{"compound": "SrTaSb₂", "space_group": "R3̄m, rhombohedral", "method": "MACE-MPA-0 (machine-learned potential)", "elastic stiffness coefficient c44 [GPa]": 48.44, "Hill-averaged Poisson ratio": 0.280, "polycrystalline P-wave velocity [km/s]": 3.497, "polycrystalline shear wave velocity [km/s]": 1.934, "θ_D from elastic constants [K]": 211.1}
{"compound": "Co₆BSnPb", "space_group": "P4/nmm, tetragonal", "method": "AM05", "calculated band gap [eV]": 0.00}